Simulation summary

## Zn2SnO4 (P4122) with 25% Ta substitution for Sn (3.1×10²¹ cm⁻³), regularly spaced neutral dopants, constrained to the pristine r2SCAN cell, no SO coupling
HSE06 on r2SCAN geometries results
remark: not checked against measurements
doping-induced valence band edge shift (aligned at the host cores): -0.123 eV
band-unfolding weight of the VBM state: 95 %
Ta-projected weight of the valence-band edge: 0.4 %
ΔEC on doping (host-core aligned): -0.085 eV
retained spectral weight at the conduction band minimum (CBM): 94 %
tantalum character of the conduction band edge: 1.7 %

## α-quartz GeO2 (space group P3_121, no. 152), Pd in an interstitial position (Pd(i)), in the lowest-lying minimum on its diffusion path
r2SCAN results
remark: a rival form or path lies close; not checked against measurements
relaxation volume of the defect with charge 0: 20.4 Å3

## bare Si(100), with buckled dimers (p(2×2)), one impact of a neutral 50 eV Ar atom, incident along the normal, on a line that passes 1.79 Å from Si at the top and 0.84 Å from Si 1.4 Å below the top, slab at 0 K
r2SCAN+rVV10 on r2SCAN geometries results
remark: not checked against measurements; not converged with the k-mesh; one trajectory, not a mean
energy of the relaxed post-impact slab and all outgoing species at rest, relative to the initial slab plus the isolated projectile: 11.56 eV

## Al8SbAs7 (space group F-43m, no. 216), Cl on the Sb site (ClSb), ordered phase of the alloy
HSE06 results
remark: a further charge may be stable
maximum stable charge state, q_max: 2 e
lowest thermodynamically stable charge state: 0.00 e

## β-Si3N4(0001) with 6.0 NH2 and 6.0 NH per nm², band of the twist of NH2 bonded to Hf and Si (mixed with the rock of NH2 bonded to Hf and Si; the lower in wavenumber of 2 such; 2 modes per cell) at the reacting site after the step N-HfCl3* + N2H4 → N-HfCl2(NHNH2)* + HCl (earlier: HfCl4 binds at N-H and loses Cl as HCl), 1.5 nm² cell
r2SCAN+rVV10 results
remark: the product may have lower forms
participation of the named motion in the band: 57 %

## ZrSi2 (space group Cmcm), free-standing 1.19 nm thick (110) film, 20 atomic layers, both faces Si-terminated and cut 0.37 Å above the next Si layer, 300 K, current along [1-10]
PBEsol on rescaled r2SCAN geometries results
remark: not checked against measurements
G_ball/W (ΔEF = -0.2 eV): 3.46 G₀/nm
G_ball/W (ΔEF = -0.1 eV): 3.13 G₀/nm
G_ball/W (ΔEF = +0.1 eV): 4.13 G₀/nm
G_ball/W (ΔEF = +0.2 eV): 4.04 G₀/nm

## amorphous InGaZnO4 with a surface OH density of 6.9 nm⁻², band of the bend of OH bonded to two Zn (the highest in wavenumber of 3 such; one mode per cell) at the reacting site before the step O-MoO2Cl* + H2O → O-MoO2(OH)* + HCl (earlier: MoO2Cl2 binds at O-H and loses Cl as HCl), lateral cell size 1.2 nm²
PBEsol results
remark: such values missed their lab check in r2SCAN+rVV10; one small patch, and a learned potential made the glass
harmonic frequency: 1011 cm-1

## Zn_i in amorphous W36Si14N50, relaxation started from the biggest holes in the network, averaged over sites
r2SCAN results
remark: this method missed its lab check; a learned potential made the glass; some hops end in hardly any well; single hops understate the barrier to diffusion
smallest single-jump activation barrier: 1.21 eV
solution energy at the transition state of the lowest-barrier hop (bulk Zn reference): 1.47 eV

## h-BN (space group P6_3/mmc, no. 194), vacancy–Si complex (VB–SiB), expt. lattice, Q = 0
r2SCAN results
remark: such values missed their lab check, which had only other elements
B 1s XPS binding energy shift from the pristine host (initial-state approximation, one atom 2.2 Å away from the defect center): -0.69 eV
B 1s XPS binding energy shift from the pristine host (initial-state approximation, one atom 2.3 Å away from the defect center): -0.32 eV
B 1s XPS binding energy shift from the pristine host (initial-state approximation, one atom 3.0 Å away from the defect center): 0.45 eV
B 1s XPS binding energy shift from the pristine host (initial-state approximation, one atom 3.3 Å away from the defect center): -0.14 eV
initial-state B 1s ΔBE referenced to the defect-free host (1 atom, distance to defect center 3.4 Å, algebraic minimum over 2 nonequivalent sites at that distance): 0.33 eV
initial-state chemical shift of the boron 1s binding energy, referenced to the perfect lattice, for the atom with the higher value of 2 distinct kinds lying 3.4 Å from the centre of the defect: 0.39 eV

## MgAl2O4 spinel (space group Fd-3m), Ir on Mg's site
HSE06 results
remark: spin-orbit coupling matters here, and is left out; less sure for a partly filled d or f shell; the host's gap may be too narrow
charge-state transition level (3+/2+) referenced to the VBM: 1.18 eV
charge-state transition level (3+/2+) under the CBM: 6.00 eV
charge-state transition level (2+/+) referenced to the VBM: 2.04 eV
charge-state transition level (2+/+) under the CBM: 5.14 eV
charge-state transition level (+/0) referenced to the VBM: 3.00 eV
charge-state transition level (+/0) under the CBM: 4.18 eV

## bare Co(0001), W atom (in C4O4W; bonded to 4 C, and to 3 Co of the surface) of the adsorbed product of the step W(CO)5* → W(CO)4* + CO* (earlier: W(CO)6 dissociates at its bond to CO), coverage 1.19 per nm²
r2SCAN ΔSCF on r2SCAN+rVV10 geometries results
remark: its lab check passed, but had no case like this; its calibration, in a metal, may not carry over; the product may have lower forms; less sure for a transition metal in a compound
W 4f7/2 core-level binding energy (CLBE, Fermi-level reference, aligned to one measured peak): 30.80 eV

## the reaction SiH2Cl2* → SiH2Cl* + Cl* on Ni-terminated δ-Ni2Si(100) (axes b < a < c) precovered with 5.7 CO per nm², 1.05 nm² cell
rev-vdW-DF2 results
remark: this method missed its lab check on clean surfaces' barriers; the layer rearranges into a higher form than its reference, and a lower one may exist; an adsorbed state may be short-lived; the barrier may be too high, as the path starts above the reactants' lowest state; the saddle has no imaginary mode on a rigid slab; the barrier may be too low, as DFT didn't follow the whole path
activation barrier relative to the adsorbed reactant: 0.98 eV

## interstitial fluorine impurity just beneath the (100) face of tungsten, 1.2 × 10¹⁴ F atoms/cm², most stable position in the 2.15–4.3 Å depth range
r2SCAN+rVV10 on rescaled rev-vdW-DF2 geometries results
remark: the same calculation in rev-vdW-DF2 missed its lab check on pure metals
energy change on inserting one F atom into the solid from gaseous HF with evolution of ½ H2 gas (negative if energy is released): 5.55 eV
energy with respect to surface-adsorbed F: 7.45 eV

## GeTe (space group R3m, no. 160), polar rhombohedral structure, in compression along [2-1-10], other stresses relaxed
r2SCAN results
remark: past the first instability in r2SCAN; on a coarse k-mesh that may miss the band edges
band-gap energy at the highest point of the r2SCAN stress–strain curve: 0.00 eV

## β-ZrF4(100), ligand transfer F* + TiCl4 → Cl* + TiFCl3, which hands Cl to a top Zr atom (originally bonded to 6 F; already with 1 Cl in place of as many F), 1.54 nm² cell
transition-state theory on RPBE//r2SCAN+rVV10 results
remark: r2SCAN+rVV10 missed its lab check on barriers; a higher saddle may lie on the way; a lower path may exist
base-10 logarithm of the forward rate per unoccupied site in s⁻¹, from the gas at 1 Torr, 150 °C: -23.3
base-10 logarithm of the forward rate per unoccupied site in s⁻¹, from the gas at 1 Torr, 250 °C: -18.7
base-10 logarithm of the forward rate per unoccupied site in s⁻¹, from the gas at 1 Torr, 350 °C: -15.6

## pristine monoclinic ZrO2(-111), C atom (bonded to 3 H and N; C-N 1.46 Å) of intact adsorbed Zr(NMe2)4, adsorbed at a surface density of 0.75 × 10¹⁴ per cm²
r2SCAN on r2SCAN+rVV10 geometries results
remark: at best metastable, as a reacted form is lower
initial-state Bader charge of C (no core hole): 0.30 e
final-state Bader charge of C, including the core-hole charge: -0.78 e
gain in QTAIM electron population of the adsorbate due to the core hole (exaggerates the charge transfer): 0.17

## tetragonal (P42/nmc) ZrO2 with Eu on 12.5% of the cation sites and compensating vacancies on 3.12% of the O sites, stress-free, one quasi-random Zr28Eu4O62 cell
HSE06 results
remark: not checked against measurements; the tetragonal cell is distorted, and is tetragonal only on average
short lattice constant of the pseudocubic cell: 5.142 Å
intermediate pseudocubic lattice constant: 5.143 Å
longest pseudocubic lattice constant: 5.170 Å

## rutile SnO2 (space group P4_2/mnm, no. 136), Cu on the Sn site (CuSn), charge 0, spin 3/2, about C2v symmetry, nucleus: Sn with 6 O at 2.05 to 2.09 Å, 3.15 Å from the atom with the most spin, mean of 2 alike
DD-PBE0 on HSE06 geometries results
remark: the ground state is unsure; the isotropic part lacks core polarization
isotropic ¹¹⁹Sn hyperfine coupling constant A_iso: 71.1 MHz
anisotropic part (A∥ − a)/2 of the ¹¹⁹Sn hyperfine interaction: -1.15 MHz

## germanium (100)-(2×1) whose dimers each carry one OH and one hydrogen, with all OH on one side of the row, recoil ejection of H from the surface, topmost H, bonded to 1 surface O atom, initial velocity along the outward normal, 1.28 nm² supercell, T = 0 K
r2SCAN+rVV10 on r2SCAN geometries results
remark: the same calculation in r2SCAN missed its lab check on differences between elements' cohesive energies
vertical dissociation energy for removing a neutral hydrogen atom at fixed geometry: 4.79 eV

## amorphous In-Ga-Zn oxide (In:Ga:Zn = 3:1:2), In atom (bonded to 5 O and 1 H; to 6 O without the defect; 1.88 Å from the defect) at an O vacancy holding two H (charge 0; as two H on metals; the missing O was bonded to 1 In and 2 Zn; nearest metals Zn at 2.0 Å, In at 2.0 Å, Zn at 2.3 Å, In at 3.2 Å and Ga at 3.5 Å)
r2SCAN results
remark: not checked against measurements; a learned potential made the glass; with the core hole its sign may differ
initial-state In 1s core-level binding energy shift relative to the In average in the defect-free film: 0.54 eV
initial-state In 1s core-level binding energy shift relative to the same atom in the defect-free structure: 0.63 eV

## 3C-SiC (space group F-43m, no. 216), Cl on the C site (ClC), q = +2, S = 1/2, n_def = 1 × 10²⁰ cm⁻³, no scattering by free electrons or holes
r2SCAN + T-matrix and Boltzmann transport results
remark: this method missed its lab check on dopants that give free carriers; the defect's scattering is probably a little low; leaves out scattering by the defect's spin or reorientation; may not be converged in the phonon mesh
LTC at 300 K with the defect modelled solely by changes in interatomic force constants: 264 W/(m·K)

## gaseous MoO2(NMe2)2, name: bis(dimethylamido)dioxomolybdenum
G0W0@ωB97X-D3(BJ)//ωB97X-D3(BJ) results
remark: not checked against measurements
negative of the energy of occupied level 7 relative to vacuum, counted from the highest, degenerate levels grouped: 12.5 eV
negative of the energy of occupied level 8 relative to vacuum, counted from the highest, degenerate levels grouped: 13.1 eV
negative of the energy of occupied level 9 relative to vacuum, counted from the highest, degenerate levels grouped: 13.2 eV
negative of the energy of occupied level 10 relative to vacuum, counted from the highest, degenerate levels grouped: 13.5 eV
negative of the energy of occupied level 11 relative to vacuum, counted from the highest, degenerate levels grouped: 13.5 eV
negative of the energy of occupied level 12 relative to vacuum, counted from the highest, degenerate levels grouped: 13.8 eV

## non-crystalline In–Ga–Zn oxide with [In]:[Ga]:[Zn] = 1:2:1, O atom (neighbours Ga at 1.95 Å (which has 4 O), Zn at 2.07 Å (3 O), Zn at 2.09 Å (5 O), In at 2.11 Å (4 O); 2.42 Å from the defect) at an O vacancy (charge 0; the missing O was bonded to 1 In, 1 Ga and 1 Zn; nearest metals Ga at 1.6 Å, Zn at 1.8 Å, In at 2.5 Å, Zn at 3.2 Å and Ga at 3.3 Å), 1 eV broadening applied, energy calibrant: measured ZnO peak
LAK with a full core hole on r2SCAN geometries results
remark: not checked against measurements; a learned potential made the glass
X-ray absorption cross-section σ at O K-edge peak 1 of 3: 0.36 Mb
σ_abs at O K-edge peak 2 of 3: 1.43 Mb
O K-edge absorption cross section at the 3rd of 3 peaks: 0.51 Mb

## amorphous Ga-Zn oxide (Ga:Zn = 1:1), O atom (neighbours Ga at 1.84 Å (which has 4 O), Ga at 1.85 Å (3 O), Ga at 1.89 Å (5 O); 3.17 Å from the defect) at an O vacancy holding one H (charge 0; as H on metal; the missing O was bonded to 2 Ga and 1 Zn; nearest metals Ga at 1.7 Å, Ga at 1.9 Å, Zn at 2.3 Å, Zn at 3.0 Å and Zn at 3.3 Å)
LAK on r2SCAN geometries results
remark: not checked against measurements; a learned potential made the glass; it may ionize in a larger cell; this form is never the stable one in HSE06
¹⁷O isotropic hfcc: -97.0 MHz
¹⁷O hyperfine principal value (smallest in magnitude): -88.0 MHz
¹⁷O HFC tensor principal value of intermediate magnitude: -89.0 MHz
principal value of A(¹⁷O) with the largest magnitude: -113 MHz